Computed values

Q: What does DFT-HSE06 give for tetragonal Hf$_{3}$Au$_{5}$ (P4/mmm) (remark: doubtful: it includes the strain energy of another functional's geometry)?
A: The formation energy from the elements is -0.54 eV per atom.

Task: estimate the DFT-PBEsol result for cubic PtCu$_{2}$Al (F-43m).
Answer: formation energy from the elements -0.45 eV per atom

Q: What does MS1 give for Sc2Te3 (P21/m) (remark: doubtful: it includes the strain energy of another functional's geometry)?
A: The formation energy from the elements is -1.30 eV per atom.

Task: estimate the PET-OMat-S (machine-learned potential) result for HfScNi2Al10 (I4/mmm).
Answer: formation energy from the elements -0.45 eV per atom

Q: What does DFT-HSE06 give for hexagonal ordered YTe$_{0.5}$Se$_{0.5}$ (P6$_{3}$/mmc) (remark: doubtful: it includes the strain energy of another functional's geometry)?
A: The formation energy from the elements is -1.81 eV per atom.

Task: estimate the DFT-PBEsol result for rhombohedral Ti$_{3}$TaC$_{2}$N$_{2}$ (R-3m).
Answer: formation energy from the elements -1.38 eV per atom

Task: estimate the PET-MAD-S 1.6 (machine-learned potential) result for BaSrB2F10 (Imm2).
Answer: formation energy from the elements -3.64 eV per atom

Q: What does mBEEF give for cubic Ta$_{3}$Pd (Pm-3n)?
A: The formation energy from the elements is -0.21 eV per atom.

Q: What does DFT-r2SCAN give for BaRh2GaAs (I4mm)?
A: The formation energy from the elements is -0.88 eV per atom.

Task: estimate the vdW-DF-cx result for trigonal Ti$_{2}$AgAl$_{3}$ (P3m1) (remark: doubtful: it includes the strain energy of another functional's geometry).
Answer: formation energy from the elements -0.11 eV per atom

Task: estimate the DFT-HSE06 result for tetragonal BaPtZn$_{3}$ (I4mm) (remark: doubtful: it includes the strain energy of another functional's geometry).
Answer: formation energy from the elements -0.43 eV per atom

Task: estimate the DFT-r2SCAN result for tetragonal Pt$_{3}$AuZn$_{2}$ (P4/mmm).
Answer: formation energy from the elements -0.42 eV per atom

Q: What does r²SCAN+D3(BJ) give for rhombohedral TiP$_{2}$S$_{6}$ (R3)?
A: The formation energy from the elements is -0.76 eV per atom.

Q: What does PET-OMat-S (machine-learned potential) give for Ti6CoCu (I4/mmm)?
A: The formation energy from the elements is -0.12 eV per atom.

Task: estimate the rVV10 result for tetragonal ScMo$_{2}$Al$_{4}$ (I4/mmm) (remark: doubtful: it includes the strain energy of another functional's geometry).
Answer: formation energy from the elements -0.35 eV per atom

Task: estimate the WC result for monoclinic La$_{2}$AgF$_{8}$ (C2/m) (remark: doubtful: it includes the strain energy of another functional's geometry).
Answer: formation energy from the elements -3.31 eV per atom

Q: What does SevenNet-0 (machine-learned potential) give for rhombohedral RbAu$_{3}$Si (R3m)?
A: The formation energy from the elements is -0.31 eV per atom.

Q: What does MS-PBEl give for Mg2Pd3Zn4 (C2/m) (remark: doubtful: it includes the strain energy of another functional's geometry)?
A: The formation energy from the elements is -0.48 eV per atom.

Q: What does DFT (LDA) give for orthorhombic SrCaAuAl (Amm2) (remark: doubtful: it includes the strain energy of another functional's geometry)?
A: The formation energy from the elements is -0.49 eV per atom.

Q: What does MACE-MPA-0 (machine-learned potential) give for monoclinic CsNa$_{2}$TaSeS$_{3}$ (Cm)?
A: The formation energy from the elements is -1.18 eV per atom.

Task: estimate the DFT-HSE06 result for trigonal KPtO$_{6}$I (P312) (remark: doubtful).
Answer: formation energy from the elements -0.67 eV per atom

Task: estimate the DFT-HSE06 result for orthorhombic Cu$_{6}$Zn$_{5}$Al (Cmmm) (remark: doubtful: it includes the strain energy of another functional's geometry).
Answer: formation energy from the elements -0.14 eV per atom

Task: estimate the DFT-r2SCAN result for tetragonal PtNi$_{5}$ (P4/mmm).
Answer: formation energy from the elements 0.00 eV per atom

Q: What does DFT-PBEsol give for monoclinic Pd$_{3}$Zn$_{2}$O$_{8}$ (C2/m)?
A: The formation energy from the elements is -0.77 eV per atom.